Simulation summary

DFT-r2SCAN predicts that an H atom (neighbours Ga at 1.56 Å (which has 3 O); nearest O at 2.81 and 2.85 Å) at an O vacancy holding one H (charge 0; as H on metal; the missing O was bonded to 2 In and 1 Ga; nearest metals In at 2.1 Å, Ga at 2.2 Å, In at 2.4 Å, Zn at 3.8 Å and In at 3.9 Å) in a-InGaZnO (In:Ga:Zn = 10:1:1) (remark: a learned potential made the glass; it may ionize in a larger cell; this form is never the stable one in HSE06) has a net s spin on the atom (in its PAW sphere) of 0.014 electrons.
r2SCAN + T-matrix and Boltzmann transport gives Ru at an interstitial site (Ru_{i}) in w-aluminum nitride (direction-averaged, q = +2, n_def = 1e20 cm⁻³, carrier-phonon scattering not included) (remark: this method missed its lab check on dopants that give free carriers; the defect's scattering is probably a little low) a lattice thermal conductivity at 200 K of 160 W/(m K), a lattice thermal conductivity at 400 K of 95.1 W/(m K) and a lattice thermal conductivity at 600 K of 71.1 W/(m K).
TASK on r2SCAN geometries predicts that ZnO (P63mc) with As on 2.78% of the Zn sites (1.2×10²¹ cm⁻³) (periodic array of neutral dopants, at the undoped r2SCAN lattice, site symmetry m, no spin-orbit coupling) (remark: the same calculation in HSE06 missed its lab check; another form is close in energy, and other methods may prefer it) has a rise of the absorption edge (undoped host with as many electrons in rigid bands) of 1.281 eV, an optical effective mass (undoped host with as many electrons in rigid bands) of 0.460 m_e and a unscreened plasma energy (undoped host with as many electrons in rigid bands) of 1.88 eV.
r2SCAN+rVV10 gives Ga-site Ge (GeGa) in ordered Ga0.5Al0.5Sb [P-4m2] (ordered alloy) a Bader charge of the Ge atom (defect charge +1) of 0.05 e and a Bader charge of the Ge atom (defect charge 0) of 0.08 e.
ωB97M-V/SMD//B3LYP-D4 predicts that the aqueous cleavage of the Al-O bond of Al(OH)2(H2O)-OSi(OH)3 (a cluster model of a silicate of Al) by two HF (1 M pre-complexed etchant, +3 explicit H2O, new metal-ligand bond forms first) (remark: this method missed its lab check; includes the metal's uptake of water; the metal may hold too few waters; forms with a further bridge, which can be much lower, were left out) has a Gibbs energy of the reactant complex relative to the separated reactants (25 °C) of -36.0 kJ/mol and a Gibbs energy of the first intermediate relative to the separated reactants (with the bond whole and a new group other than water on the metal, 25 °C) of -75.1 kJ/mol.
PBE0-D3(BJ)//ωB97X-D3(BJ) gives the abstraction (EtCp)Rh(CO)2 + CH3 → Rh(cyclo[C(CHCH3)CHCHCHCH])(CO)2 + CH4 in the gas phase (remark: the same calculation in ωB97M-V missed its lab check on activation energies) an activation enthalpy at 298 K (from separated reactants, doublet path) of 20.3 kJ/mol.
r2SCAN+rVV10 predicts that ZrO2:(La,Ta) in the polar Pca2₁ phase, on 6.25% and 6.25% of cation sites respectively (Zr28La2Ta2O64 SQS (one configuration), (001) film strained biaxially by +2%, collective polarization reversal, o-t-o path) (remark: not checked against measurements; probably an upper bound; the tetragonal structure is distorted) has a switching barrier of 19.0 meV per formula unit.
r2SCAN on r2SCAN+rVV10 geometries gives a Cl atom (bonded to Ti of the surface; one of 2 alike) of reacted SOCl2 (split into OS (on Ti) and 2 × Cl (on Ti)) on bare TiN(100) (coverage 0.86 per nm²) (remark: other products may be lower) a Bader charge of Cl (ground state) of -0.63 e, a Bader charge of Cl (with the core hole, counting its charge) of 0.01 e and an adsorbate's gain of Bader electrons with the core hole (which overstates the charge transfer) of 0.50.
DFT-r2SCAN gives an O atom (bonded to 4 In; 3.57 Å from the defect) at an O vacancy (charge 0; the missing O was bonded to 3 In; nearest metals In at 1.5 Å, In at 2.3 Å, In at 2.8 Å, In at 3.8 Å and In at 3.9 Å) in a-InGaZnO (In:Ga:Zn = 4:1:1) (remark: not checked against measurements; a learned potential made the glass; includes a lasting rearrangement of the glass; with the core hole its sign may differ) an initial-state O 1s binding-energy shift (relative to its element's mean in the defect-free film) of 0.06 eV and an initial-state O 1s binding-energy shift (relative to the same atom without the defect) of 0.32 eV.
DFT-PBEsol gives the band of the antisymmetric Si-O stretch of O bonded to two Si (one mode per cell) at the reacting site after the step O-H* + SiMe3(NMe2) → O-SiMe3* + HNMe2 on β-Si3N4(0001) surface terminated with 6.0 OH and 6.0 NH per nm² (computational cell 1.5 nm² in area) (remark: not checked against measurements; the product may have lower forms) an infrared intensity (per cell, field normal to the surface) of 160 km/mol.
DFT-r2SCAN predicts that the Cu-Cl pair (Cu on Mo's site and Cl on Mo's site) in Mo [Im-3m] (108-site supercell) has a Cu-Cl distance (in the most stable configuration found) of 2.87 Å.
DFT-r2SCAN predicts that an In atom (bonded to 6 O; 3.79 Å from the defect) at interstitial H (charge -1; as H on metal; nearest metals Ga at 1.6 Å, Ga at 1.9 Å, Ga at 2.6 Å, Ga at 2.9 Å and Ga at 3.0 Å) in amorphous indium-gallium oxide (1:5 In:Ga) (remark: such values missed their lab check, which had only other elements; a learned potential made the glass; usually not the lowest form at this charge) has a quadrupole coupling C_Q of ¹¹⁵In of 93 MHz and a field-gradient asymmetry η of 0.57.
DFT-PBEsol predicts that rutile TiO2 with 1 Ti replaced by Zn and 2 interstitial hydrogen in a supercell of 16 formula units (energetically most favorable arrangement found, no external stress, P1 space group, axes of the rutile parent cell with a ≤ b, single-domain fixed-cell response at 0 K) (remark: the same calculation in r2SCAN+rVV10 missed its lab check; the rutile cell can't hold a distortion that may lower it; functionals disagree on whether it's polar; seems to include a switch that may be irreversible; the cell is polar, so this may be a frozen ferroelectric's response; undoped rutile TiO2 comes out much too soft) has a permittivity between fields of ±1 MV/cm (along c) of 263, a polarization induced by 1 MV/cm (along c, in the stiffer sense) of 20.01 μC/cm², an energy density stored at 1 MV/cm (along c, in the stiffer sense) of 8.64 J/cm³, a polarization induced by 1 MV/cm (along c, in the softer sense) of 26.43 μC/cm² and an energy density stored at 1 MV/cm (along c, in the softer sense) of 8.68 J/cm³.
LC-ωPBE-D3(BJ)/SMD//B3LYP-D4 gives the aqueous cleavage of the Si-Si bond of SiH2F-SiH3 (a cluster model of silicon) by OH⁻ with N(CH3)4⁺ (3 further explicit waters, etchant at 1 mol/L, its parts already together, associative path) (remark: this method missed its lab check; no saddle was found, so a constrained structure stands in for it; in ωB97M-V/SMD it lies below a neighboring minimum, so is no barrier from that side) a Gibbs energy of the first transition state relative to the separated reactants (Si-O forms, 25 °C) of 23.7 kJ/mol.
HSE06-D3//r2SCAN+rVV10 gives RuCp2 adsorbed on bare amorphous Al2O3 (0.90 intact molecules per nm²) (remark: not checked against measurements; one small patch, and a learned potential made the glass; a bond of the surface opens) an adsorption energy (negative if bound) of -1.25 eV.
DD-PBE0 on HSE06 geometries gives Ta on Zr's site next to a vacancy of O in monoclinic ZrO2 [P21/c] (charge 0, spin 1/2, on the O site with 4 Zr at a mean 2.21 Å, about C1 symmetry, nucleus: Zr with 6 O at 2.08 to 2.22 Å, 3.34 Å from the atom with the most spin) a net spin on the atom (in its Voronoi cell) of 0.034 electrons.
HSE06 on r2SCAN geometries gives a Ga atom (bonded to 6 O; to 4 O without the defect; 3.91 Å from the defect) at an O vacancy (charge +2; the missing O was bonded to 3 Ga; nearest metals Ga at 1.6 Å, Ga at 2.5 Å, Ga at 2.7 Å, Ga at 3.2 Å and Ga at 3.3 Å) in glassy Ga2O3 (remark: such values missed their lab check; a learned potential made the glass) a quadrupole coupling C_Q of ⁷¹Ga of 14.7 MHz.
r2SCAN+rVV10 gives the etch step (*O)2SiF2 + HF(g) → (*O)SiF3 + *OH (HF breaking the Si-O back bond; once the site has reacted with 1 HF) on α-quartz SiO2(10-10) with 7.6 vicinal silanols per nm² (1.31 nm² cell) a change in the cell's outward dipole (with the products adsorbed, from the surface before the step) of -0.21 e Å.
LAK with a full core hole on r2SCAN geometries gives an O atom (neighbours Ga at 1.83 Å (which has 4 O), Ga at 1.88 Å (5 O), Ga at 1.91 Å (4 O); 3.2 Å from the defect) at an O vacancy (charge 0; the missing O was bonded to 2 Ga and 1 Zn; nearest metals Ga at 1.5 Å, Ga at 1.6 Å, Zn at 3.3 Å, Ga at 3.3 Å and Ga at 3.5 Å) in amorphous gallium-zinc oxide (2:1 Ga:Zn) (broadening width 1 eV, energies corrected to reproduce the experimental peak in ZnO) (remark: such values missed their lab check; a learned potential made the glass) an onset of the O K-edge absorption (where the cross-section reaches 0.25 Mb) of 532.96 eV, a centroid of the O K-edge absorption (over 528 to 548 eV) of 539.26 eV, a peak energy of the O K-edge absorption (1st of 3 peaks) of 534.6 eV, a peak energy of the O K-edge absorption (2nd of 3 peaks) of 538.0 eV and a peak energy of the O K-edge absorption (3rd of 3 peaks) of 540.2 eV.
r2SCAN+rVV10 gives the ligand transfer F* + Si(CH3)3(NMe2) → NMe2* + SiF(CH3)3, which hands NMe2 to a top In atom (originally bonded to 6 F) on InF3(01-12) (1.17 nm² cell) (remark: not checked against measurements; includes a rearrangement after desorption) a desorption energy of the gaseous product of -0.11 eV.
r2SCAN with half a core hole predicts that an O atom (neighbours Zn at 1.83 Å (which has 3 O), Zn at 1.89 Å (5 O), Zn at 1.94 Å (4 O); 3.22 Å from the defect) at an O vacancy (charge +2; the missing O was bonded to 4 Zn; nearest metals Zn at 2.3 Å, Zn at 2.7 Å, Zn at 2.8 Å, Zn at 3.4 Å and Zn at 3.7 Å) in amorphous Ga-Zn oxide (Ga:Zn = 1:5) (1 eV broadening, energy scale calibrated to ZnO's measured peak) (remark: such values missed their lab check; a learned potential made the glass) has an onset of the O K-edge absorption (where the cross-section reaches 0.25 Mb) of 531.09 eV, a centroid of the O K-edge absorption (over 528 to 548 eV) of 538.73 eV, a peak energy of the O K-edge absorption (1st of 4 peaks) of 532.8 eV, a peak energy of the O K-edge absorption (2nd of 4 peaks) of 536.3 eV, a peak energy of the O K-edge absorption (3rd of 4 peaks) of 541.8 eV and a peak energy of the O K-edge absorption (4th of 4 peaks) of 544.5 eV.
r2SCAN+rVV10 predicts that AlN, layered hexagonal, buckling suppressed by constraint, cation-site dopants In (4.17%) and Y (4.17%) (zero pressure, one Al44In2Y2N48 SQS) has an effective coordination number of N of 4.5 and a mean bond length of N of 1.961 Å.
rev-vdW-DF2//r2SCAN+rVV10 predicts that the reaction HCl(g) → Cl(surface) + 1/2 H2(g) on initially clean In0.5Ga0.5As(110) after adsorption of 1.4 Cl atoms per nm² (periodic surface cell, 1.46 nm² in area) (remark: r2SCAN+rVV10 missed its lab check on metals; a rebuilt layer, which a real surface needn't reach; the alloy is an ordered stand-in) has a mean reaction energy (from zero up to this coverage) of -0.88 eV.
r2SCAN+rVV10 gives Hf0.5Zr0.5O2:(Y,Mo) in the polar Pca2₁ phase, on 12.5% and 6.25% of cation sites respectively (zero pressure, one Hf13Zr13Y4Mo2O64 SQS) a density of 7.708 g/cm³ and an effective polar phonon frequency of 293 cm-1.
r2SCAN-D4//ωB97X-D3(BJ) predicts that the gas-phase dissociative electron attachment e⁻ + Sb(tBu)Cl2 → Sb(tBu)Cl + Cl⁻ (remark: not checked against measurements) has a thermochemical threshold energy at 0 K of -0.07 eV.
TASK predicts that interstitial H near the pseudomorphic In0.5Ga0.5P/GaAs(001) interface (interface 1, 7.1 Å into the GaAs, charge-dependent bonding: 1 As + 1 Ga (q = +1), 1 Ga (q = -1)) (remark: one site in one model; the same calculation in HSE06 missed its lab check) has an effective correlation energy U (charge 0) of -0.87 eV.
PBEsol on r2SCAN geometries gives Si-site Hf (HfSi) in dinickel silicide (Ni2Si) [Pnma] (remark: not checked against measurements) a solution energy (against bulk Hf and bulk Si) of 1.18 eV.
r2SCAN+rVV10 predicts that the reaction O-H* + O-Zr(OH)3* → (O)2Zr(OH)2* + H2O (condensation; following O-H* + ZrCl4 → O-ZrCl3* + HCl and then O-ZrCl3* + H2O → O-ZrCl2(OH)* + HCl and then O-ZrCl2(OH)* + H2O → O-ZrCl(OH)2* + HCl and then O-ZrCl(OH)2* + H2O → O-Zr(OH)3* + HCl; the grafted Zr is bonded to two O and one OH of the surface) on hydroxylated monoclinic HfO2(-111) surface with terminal and bridging OH densities of 2.3 and 2.3 nm⁻², respectively (slab model with a 1.31 nm² lateral cell) (remark: not checked against measurements) has a reaction energy (to the separated products) of 2.10 eV, a reaction energy (to the separated products, at the best site found) of 1.97 eV, a reaction energy (to the adsorbed products, before desorption) of 0.82 eV and a desorption energy of the gaseous product of 1.28 eV.
rev-vdW-DF2 predicts that SiH3(NiPr2) on the 0.5 ML threefold-O (2×1) precovered W(110) surface (0.88 intact molecules per nm²) (remark: at best metastable, as a reacted form is lower in r2SCAN+rVV10) has a shortest bond from adsorbate H to surface W of 1.93 Å.
RPBE gives silicon grain boundary diffusion in fcc rhodium at the Σ9 (221)[1-10] symmetric tilt GB (remark: the same calculation in r2SCAN missed its lab check) an activation energy including any defect formation (along [1-10]) of 0.76 eV, an activation energy including any defect formation (along [11-4]) of 2.40 eV, an activation energy in the easiest direction minus the bulk's of -1.85 eV and an activation energy in the easiest direction minus the bulk's, plus the segregation energy of -2.40 eV.
rev-vdW-DF2 predicts that IrCl3* + Zn* → IrCl2* + ZnCl* on Ir(111) (15.5 Zn/nm² precoverage) (slab area 1.03 × 10⁻¹⁴ cm² per cell) (remark: this method missed its lab check on clean surfaces' barriers; it may split as it lands; the path may rise further; the barrier may be too low, as DFT didn't follow the whole path; only an estimate, as no saddle converged; the top lies below the separated reactants or products) has an activation barrier from the separately adsorbed reactants of -0.69 eV.
DFT-r2SCAN gives an O atom (bonded to 2 In and 2 Zn; to 3 In and 1 Zn without the defect; 3.87 Å from the defect) at an O vacancy (charge +2; the missing O was bonded to 1 In and 3 Zn; nearest metals Zn at 1.9 Å, Zn at 2.1 Å, In at 2.5 Å, Zn at 2.6 Å and Zn at 3.1 Å) in a-InGaZnO (In:Ga:Zn = 2:1:3) (remark: such values missed their lab check; a learned potential made the glass) a quadrupole coupling C_Q of ¹⁷O of 2.86 MHz and a field-gradient asymmetry η of 0.22.